At the DFT (PBEsol) level, tetragonal TiWNi2(110) surface in P4/mmm (slab thickness = 3.7 Å) shows an E_vac − E_F of 4.15 eV.

At the DFT (PBEsol) level, orthorhombic InGaAlSb3(100) surface in Imm2 (slab thickness = 6.7 Å) (remark: doubtful) shows an E_vac − E_F of 4.65 eV.

At the DFT (PBE) level, orthorhombic Cd2SSe(100) surface in Pmn21 (slab thickness = 8.3 Å) shows a valence band maximum below the vacuum level of 5.90 eV.

According to DFT (r2SCAN), rhombohedral NaYSe2 in R-3m has an average high-frequency dielectric constant of 5.356, a directionally averaged long-wavelength refractive index of 2.314 and a birefringence (n_e − n_o) of -0.285.

According to DFT (LDA), rhombohedral Ga2PSb(11-20) surface in R3m (slab thickness = 4.0 Å) has a valence band maximum below the vacuum level of 5.36 eV.

At the DFT (PBEsol) level, trigonal MgCd2PAs(11-20) surface in P3m1 (slab thickness = 8.4 Å) shows an electron affinity χ of 4.39 eV.

According to PBE+D3(BJ), trigonal Li2SnN2(11-20) surface in P-3m1 (slab thickness = 9.8 Å) has a calculated band gap E_g of 0.82 eV.

At the HSEsol level, the (001) surface of LiNbO3 in C2/c (9.8 Å film) shows a valence band maximum below the vacuum level of 7.26 eV.

At the DFT (PBEsol) level, cubic ScNi2 in Fd-3m shows a N(E) within ~0.4 eV of E_F of 0.794 states/eV per atom.

At the rSCAN level, orthorhombic In2ScSbSe3Te3 in Imm2 (remark: doubtful: it includes the strain energy of another functional's geometry) shows an enthalpy of formation of -0.52 eV/atom.

At the DFT (LDA) level, sulfur-site bromine (BrS) (site 4 of 4) in hexagonal WMo3S8 in P-6m2 (1 of 24 replaced) (remark: doubtful) shows a net spin magnetisation per cell of 0.001 Bohr magnetons and a maximum spin magnetic moment on a single atom of 0.000 Bohr magnetons.

According to DFT (PBE), rhombohedral Pd2Cu3(10-11) surface in R-3m (slab thickness = 7.0 Å) has a N(E) within ~0.2 eV of E_F of 0.847 states/eV per atom.

According to DFT (LDA), CdHg2Zn3Te6 in P3m1 has an a-axis lattice constant of 4.394 angstrom and a unit cell dimension c of 21.68 angstrom.

At the DFT (r2SCAN) level, boron-site silicon (SiB) in hexagonal RbMgBO3 in P63/mmc (1 of 6 replaced) (remark: doubtful) shows a substitutional energy of 1.49 eV.

According to HSE06@PBE, trigonal CsTlI2 in P-3m1 has a calculated band gap E_g of 3.57 eV.

At the DFT (PBE) level, a neutral vacancy on the aluminum sublattice (VAl) (site 1 of 3) in rhombohedral ZnAl6 in R-3m (Al-rich limit, 28-atom supercell) shows a formation energy E_f of 0.64 eV.

According to DFT (PBE), cubic AuPdZn2(110) surface in Fm-3m (slab thickness = 4.4 Å) has a calculated band gap E_g of 0.00 eV.

According to MEAM (force field), orthorhombic MnCo3 in Pmmm has a volume of 11.2 Å³/atom.

According to DFT (PBE), orthorhombic Al2AsSb in Pmn21 has a hole effective mass m_h* harmonically averaged over directions of 0.344 mₑ, a shear modulus (VRH average) of 33.56 GPa, an E_VRH of 84.16 GPa, a polycrystalline Poisson's ratio ν (Hill average) of 0.254, a Vickers hardness predicted by an empirical model of 5.067 GPa and an isotropic aggregate V_P of 5.111 km s⁻¹.

According to DFT (r2SCAN), the (001) surface of In2MoO6 in P42/mnm (19.3 Å film) has an electron affinity χ of 3.35 eV.

According to DFT (PBEsol), Ge5S2Te3 in Cm has a hole effective mass m_h* harmonically averaged over directions of 0.073 mₑ.

At the DFT (PBEsol) level, a neutral arsenic-on-phosphorus antisite (AsP) in orthorhombic TaNbAsP in Imm2 (supercell of 36 atoms) shows a N(E) within ~0.4 eV of E_F of 0.230 states/eV per atom.

At the DFT (PBEsol) level, tetragonal MnAu4(110) surface in I4/m (slab thickness = 9.1 Å) (remark: doubtful: the result may have an error that comes from the set-up or the analysis) shows a maximum spin magnetic moment on a single atom of 3.985 Bohr magnetons.

According to vdW-DF-cx, tetragonal HfO2(100) surface (slab thickness = 19.7 Å) (remark: doubtful: it includes the strain energy of another functional's geometry) has an E_surf of 1.67 J/m^2.